Computed values

- clean gold (111) surface, ordered monolayer of the alcohol C12H26O (R-OH → RO* + ½ H2, R = dodecyl), packing density 5.49 molecules/nm², 2 per supercell: r2SCAN+rVV10 on rev-vdW-DF2 geometries (remark: not checked against measurements; without the herringbone reconstruction) grafting energy per molecule from the vapour onto the ungrafted surface (favourable when negative) -0.16 eV, substrate work function before coating 5.28 eV